beta-Si$_{3}$N$_{4}$, P incorporated on the Si sublattice next to P incorporated on the Si sublattice, charge -2, atom: P with 2 N at 1.79 to 1.80 Å and 1 Si at 2.23 Å, part of the defect by HSE06 ΔSCF on r2SCAN geometries (remark: such values missed their lab check, which had only other elements) => core-level P 2p binding-energy shift (relative to P on Si's site at charge +1) -6.67 eV
the gas-phase dissociation MoFCl3 → MoFCl2 + Cl by r2SCAN-D4//ωB97X-D3(BJ) (remark: not checked against measurements) => bond dissociation energy at 0 K 3.62 eV
amorphous InGaZnO_x (In/Ga/Zn molar ratio 3/1/1), O atom (bonded to 2 In, 1 Ga and 1 Zn; 3.79 Å from the defect) at an O vacancy holding one H (charge +1; as H on metal; the missing O was bonded to 3 In; nearest metals In at 2.1 Å, In at 2.1 Å, In at 2.1 Å, Ga at 3.5 Å and In at 3.8 Å) by HSE06 on r2SCAN geometries (remark: such values missed their lab check; a learned potential made the glass) => quadrupole coupling C_Q of ¹⁷O -2.57 MHz
4H-SiC, missing C atom next to As incorporated on the Si sublattice, hk pair with h on the Si sublattice and k on the C sublattice, net magnetic moment 0 μB when the charge is +3 and 1 μB when it is +2 by HSE06 (remark: the pair isn't bound at some charges; such energies were too low in their lab check) => vertical emission energy if radiative (electron capture at charge +3) 1.87 eV, vertical photoionization energy (electron release from charge +2) 2.91 eV, vertical emission energy if radiative (hole capture at charge +2) 0.23 eV, vertical photoionization energy (hole release from charge +3) 1.27 eV
the gas-phase reaction CH3C(O)OH + cyclo[NHSiH2NHSiH2] → CH3C(O)OSiH2NHSiH2NH2, second reactant: a molecular model of a silazane ring of two Si; surface modeled: silicon nitride by ωB97X-D3(BJ) => Hirshfeld charge on the Si at the reaction site in the product 0.44 e
gas-phase reaction (CH3)3CNH2 → CH3C(CH3)CH3 + NH2 by a collision-limit estimate on ωB97M-V//PBE0-D3(BJ) with Lindemann falloff (remark: not checked against measurements) => log10 of an upper bound on the rate constant in s⁻¹ (300 °C, in 100 Pa of N2) -12.9
intermediate formed when B(CH$_{3}$)$_{3}$ undergoes gas-phase ligand exchange with BH$_{3}$ to yield BH(CH$_{3}$)$_{2}$ and BH$_{2}$CH$_{3}$, on the singlet surface, new bonds made with the old ones still present by ωB97X-D3(BJ) => B-C distance (bond that the reaction forms) 1.72 Å, B-C Mayer bond order (bond that the reaction forms) 0.65
aqueous half-reaction [Ge(OH)4] + 2 H⁺ + 2 e⁻ ⇌ [Ge(OH)2(H2O)] + H2O by r2SCAN-D4/SMD//B3LYP-D4 with 12 explicit outer waters (remark: the method's mean absolute error on like measurements is 0.30 V) => standard reduction potential vs SHE -0.36 V
Ga dangling bond (backed by three N) with added Cl near the interface of SiO2 on the polar faces of GaN, SiO$_{2}$/GaN interface 1, gallium-polar (0001) orientation of the GaN, 0.7 Å into the GaN by HSE06 (remark: one site in one model; the site was built around H, so may be tight; a lower structure may be missing; the passivant also bonds to other atoms; not checked against measurements) => passivation reaction energy (negative if exothermic) exchanging atoms with Cl2 molecules (Fermi level at mid-gap of GaN) -0.93 eV, passivation reaction energy (negative if exothermic) from HCl, releasing 1/2 H2 (Fermi level at mid-gap of GaN) 0.05 eV
Ca + Rb system (two neutral atoms in free space), pair energy minus the sum of the isolated-atom energies, lowest state found by scalar-relativistic LDA (remark: not checked against measurements) => interaction energy (2 Å apart) 5.109 eV, interaction energy (2.2 Å apart) 3.015 eV, interaction energy (2.4 Å apart) 1.910 eV, interaction energy (2.6 Å apart) 1.272 eV, interaction energy (2.8 Å apart) 0.860 eV, interaction energy (3 Å apart) 0.578 eV
Si(100)-(2×1):H with one H on each dimer atom, etch step (*Si)2(*SiH)SiH + HCl(g) → (*Si)2SiHCl + *SiH2 (HCl breaking the Si-Si dimer bond), in-plane supercell area: 1.18 nm2 by transition-state theory on r2SCAN+rVV10 (remark: this method missed its lab check on barriers) => log10 of the rate of crossing the barrier in s⁻¹ (from the gas at 1 Torr, per free site, 25 °C) -16.6, log10 of the rate of crossing the barrier in s⁻¹ (from the gas at 1 Torr, per free site, 250 °C) -8.2, log10 of the rate of crossing the barrier in s⁻¹ (from the gas at 1 Torr, per free site, 600 °C) -3.5, log10 of the rate constant of crossing the barrier in s⁻¹ (from the adsorbed state, 25 °C) -10.3
free-standing (-111) slab of monoclinic (P21/c) ZrO$_{2}$ with 5 cation layers, 1 HCl(ads) per side per cell, cell area 44 Å² by one-shot HSE06 on r2SCAN+rVV10 orbitals and geometries (remark: not checked against measurements; sensitive to the arrangement of H) => change in ionisation energy from the bare film (from the bulk band edge, mean of both faces) 0.19 eV
tetragonal intermetallic TiAl$_{3}$ in I4/mmm, No. 139, La incorporated on the Al sublattice, lowest-energy inequivalent site, rich limits bounded by the elemental phases or spontaneous vacancy formation, competing compounds not considered by r2SCAN (remark: not checked against measurements) => solution energy (Ti-rich, La from bulk La) 1.96 eV, solution energy (Al-rich, La from bulk La) 2.54 eV
gaseous GaCl2(CO), name: carbonyldichlorogallium by ωB97M-V//ωB97X-D3(BJ) (remark: not checked against measurements) => adiabatic electron affinity (the anion is in loosely held pieces) 3.08 eV
OH-terminated amorphous HfO$_{2}$ (6.7 OH nm⁻²), reaction O-[C4H12NSi]* + HfCp2Me2 → O-Hf(C5H5)2Me* + [C4H12NSi]Me (HfCp2Me2 = bis(cyclopentadienyl)dimethylhafnium) at a full inhibitor layer of bis(dimethylamino)dimethylsilane (bound by SiMe2(NMe2)2 + H* → SiC4H12N* + C2H7N; 1.7 per nm²), 10 Pa gas pressure, 1.19 nm² cell by transition-state theory on ωB97M-V//r2SCAN+rVV10 (remark: not checked against measurements; a higher saddle may lie on the way; from a constrained structure, not a true saddle; one patch of a glass that a learned potential made; with estimated vibrations) => log10 of the net rate per site in s⁻¹, ignoring competing reactions (150 °C) -33.9, log10 of the net rate per site in s⁻¹, ignoring competing reactions (250 °C) -27.9, log10 of the net rate per site in s⁻¹, ignoring competing reactions (350 °C) -23.9
one added water molecule (whole or as two hydroxyls) in amorphous In-Ga-Zn oxide (In:Ga:Zn = 1:3:6), at a site beside a void where it rests at charge 0 as two hydroxyls, with O bonded to Ga at 1.93 Å, Zn at 2.18 Å, In at 2.28 Å, and O bonded to Zn at 2.00 Å, Zn at 2.08 Å, Ga at 2.12 Å, Fermi level at the conduction band minimum, against water vapour by HISS (remark: a learned potential made the glass; not checked against measurements, and a related check on crystals missed; without dispersion; one site in one model) => formation energy (charge 0) -1.17 eV
Cu(111) surface with an adatom, reaction CuCl(PF3)* → CuCl(PF3)(g) at the added Cu atom (originally bonded to 3 Cu), in-plane supercell area: 1.37 nm2 by r2SCAN+rVV10 (remark: not checked against measurements) => desorption energy of the etch product 1.97 eV
orthorhombic lanthanum palladium silicide La$_{3}$Pd$_{4}$Si$_{4}$ in Immm, No. 71, r2SCAN-optimized geometry with lattice parameters a < b < c by r2SCAN+SOC + Boltzmann transport with a constant mean free path (remark: the same calculation in r2SCAN missed its lab check; so anisotropic that a polycrystal's value can lie far from the mean) => apparent carrier density from the size of the mean Hall coefficient at 295 K 4.73 ×10²² cm⁻³, Hall mobility at 295 K per nm of mean free path 0.773 cm²/(V s)
amorphous InGaZnO$_{4}$ with a low mass density of 5.53 g cm⁻³, Zn atom (bonded to 5 O; 3.37 Å from the defect) at interstitial H (charge -1; as H on metal; nearest metals In at 1.8 Å, In at 2.0 Å, In at 3.3 Å, Zn at 3.4 Å and Ga at 3.4 Å) by r2SCAN (remark: not checked against measurements; a learned potential made the glass; usually not the lowest form at this charge; without the cell's charged background, about 0.2 eV higher per unit of positive charge; with the core hole its sign may differ) => initial-state Zn 1s binding-energy shift (relative to its element's mean in the defect-free film) -0.33 eV, initial-state Zn 1s binding-energy shift (relative to the same atom without the defect) -0.06 eV
gas-phase dissociative ionization e⁻ + InMe(SiMe3) → In(SiMe3) + CH3⁺ + 2 e⁻ by PBE0-D3(BJ)//ωB97X-D3(BJ) (remark: not checked against measurements) => thermochemical threshold energy at 0 K 11.44 eV
cubic Ir in Fm-3m, No. 225, free-standing wire, 1.68 nm across and running along [100],, periodic cell containing 60 atoms by RPBE on rescaled r2SCAN geometries (remark: not checked against measurements) => excess energy over the bulk crystal (0 K) 0.607 eV/atom, excess energy per nominal surface area (0 K) 2.81 J/m²
gas-phase reaction SiCl$_{4}$ + HI → SiCl$_{3}$I + HCl by ωB97M-V//ωB97X-D3(BJ) => Eckart tunneling factor at the highest transition state (100 °C) 1.1, Eckart tunneling factor at the highest transition state (200 °C) 1.1, Eckart tunneling factor at the highest transition state (300 °C) 1.1, Eckart tunneling factor at the highest transition state (400 °C) 1
the gas-phase dissociation HfCp(OH)2⁻ → HfCp(OH) + OH⁻ by ωB97M-V//ωB97X-D3(BJ) (remark: not checked against measurements; spin-contaminated) => dissociation energy at 0 K 3.79 eV
reaction Cu(CH$_{3}$C(CH$_{2}$)CH$_{3}$)* → Cu* + CH$_{3}$C(CH$_{2}$)CH$_{3}$* on Al-terminated θ-CuAl$_{2}$(001) by harmonic transition-state theory on RPBE//rev-vdW-DF2 (remark: the surface itself rearranges; the saddle has no imaginary mode on a rigid slab; the saddle is mainly another motion than the bond's breaking) => log10 of the backward rate constant in s⁻¹ (300 °C, per site at unit coverages) 7.1
wurtzite AlN in P6$_{3}$mc, No. 186, H interstitial next to a H interstitial, charge -1, spin 1/2, about C3v symmetry, nucleus: Al with 4 N at 1.84 to 1.91 Å, 3.97 Å from the atom with the most spin, mean of 3 alike by r2SCAN on HSE06 geometries (remark: this charge is never the stable one) => quadrupole coupling eQVzz/h of ²⁷Al 2.73 MHz, net spin on the atom (in its Voronoi cell) 0.016 electrons
aqueous cleavage of the Si-Si bond of Si(SiH3)(PH2)(OH)-SiH3 (a cluster model of silicon with phosphorus) by HF, plus 3 explicit H2O, etchant conc. 1 M, proceeding associatively by ωB97M-V/SMD//B3LYP-D4 (remark: this method missed its lab check) => Gibbs energy barrier at 25 °C (largest rise from the reactants or any minimum reached first) 92.8 kJ/mol, log10 of the Eyring rate per bond in s⁻¹ (25 °C, 1 mol/L of etchant) -3.5, log10 of the second-order Eyring rate constant per bond in L mol⁻¹ s⁻¹ (25 °C, dilute limit) -3.5
initially unpassivated, dimerized germanium (100) in the buckled p(2×2) structure, after adsorbing 1.6 bromine atoms per nm², removal of one surface atom as GeBr(g), in-plane supercell area: 1.28 nm2 by HSE06//r2SCAN+rVV10 (remark: not checked against measurements; an upper bound) => removal energy (at the easiest site found, with any ligands taken from the surface) 4.15 eV
the gas-phase protolysis RuCp2 + HCOOH → Ru(HCOO)Cp + CpH by ωB97X-D3(BJ) => Ru-C distance (reacting bond in the first reactant) 2.17 Å, Ru-C Mayer bond order (reacting bond in the first reactant) 2.44, Hirshfeld charge on the Ru in the first reactant 0.30 e, H-O distance (reacting bond in the second reactant) 0.97 Å, H-O Mayer bond order (reacting bond in the second reactant) 0.95
an extra Ru atom in amorphous ZrO2, charge +2, Fermi level at mid-gap, mean over cells' lowest sites by DD-PBE0 on r2SCAN geometries (remark: not checked against measurements; a learned potential made the glass) => solution energy (against a free Ru atom) -4.55 eV
4H-SiC:As (P63mc, [As] = 1.3×10²¹ cm⁻³, 2.78% of Si sites), periodic supercell, dopant charge state q = 0, k site next to 4 C, undoped r2SCAN cell parameters, site point group 3m, SOC not included by LAK on r2SCAN geometries (remark: not checked against measurements; another form is close in energy, and other methods may prefer it) => band velocity relative to the undoped band's (corrected for the array's band folding, at the Fermi surface) 0.97, spectral weight kept by the unfolded band (at the Fermi surface) 93 %, share of the band on As (at the Fermi surface) 7.0 %, share of the band on the replaced atom before doping (at the Fermi surface) 1.9 %
α-PbO$_{2}$-structured TiO$_{2}$ with 1 Be replacing Ti and 1 vacant O site for every 16 formula units, most stable arrangement identified, cell fully relaxed at 0 GPa by LDA (remark: the same calculation in r2SCAN+rVV10 missed its lab check; the rutile cell is partly reconstructed; the rutile cell can't hold a distortion that may lower it; the α-PbO2-type cell is partly reconstructed; these methods wrongly put other TiO2 phases below rutile; the α-PbO2-type cell's phonons weren't tested) => energy relative to the rutile phase 6.2 meV per formula unit
In-Zn-O in the amorphous phase (In:Zn at. ratio 1:2), O atom (bonded to 3 Zn; 2.81 Å from the defect) at an O vacancy holding two H (charge 0; as two H on metals; the missing O was bonded to 4 In; nearest metals In at 2.3 Å, In at 2.6 Å, In at 2.6 Å, In at 2.8 Å and Zn at 3.0 Å) by r2SCAN (remark: such values missed their lab check; a learned potential made the glass) => quadrupole coupling C_Q of ¹⁷O 3.60 MHz, field-gradient asymmetry η 0.04